DFT results

According to PBE, CdIBr in P3m1 has a calculated least direct gap of 2.28 eV.

According to HSE06, tetragonal sodium tetraselenophosphate in P-42$_{1}$c, No. 114 has a calculated least direct gap of 2.09 eV.

According to r²SCAN+rVV10, hexagonal NaBa$_{2}$NCl$_{2}$ in P6$_{3}$/mmc, No. 194 has a calculated least direct gap of 1.47 eV.

According to HSE06, hexagonal RbVCl$_{3}$ in P6$_{3}$/mmc, No. 194 has a calculated least direct gap of 4.44 eV.

According to PBE, orthorhombic RbAgO$_{2}$ in Cmcm, No. 63 has a calculated least direct gap of 1.46 eV.

At the r²SCAN+rVV10 level, monoclinic Hg$_{3}$Au$_{2}$S$_{4}$ in C2/c, No. 15 shows a calculated least direct gap of 1.72 eV.

At the HSE06 level, rhombohedral bismuth indate in R-3, No. 148 shows a calculated least direct gap of 2.84 eV.

According to r²SCAN+rVV10, hexagonal barium monoselenide in P6$_{3}$/mmc, No. 194 has a calculated least direct gap of 2.28 eV. In experiments on BaSe (phase not stated), the smallest direct gap is 3.66 eV (2 K, at X).

According to r²SCANh, tetragonal barium dicarbide in I4/mmm, No. 139 has a calculated least direct gap of 3.38 eV and a density of 3.87 g/cm³. Experimentally, it has a density of 3.895 g/cm³ (tetragonal, X-ray).

At the HSE06 level, Ca3BeON2 in P4/mmm shows a calculated least direct gap of 2.37 eV.

According to HSE06, rhombohedral ScSiSe$_{3}$ in R-3, No. 148 has a calculated least direct gap of 2.15 eV.

At the HSE06 level, tetragonal LiAgO$_{2}$ in I4$_{1}$22, No. 98 shows a calculated least direct gap of 2.47 eV.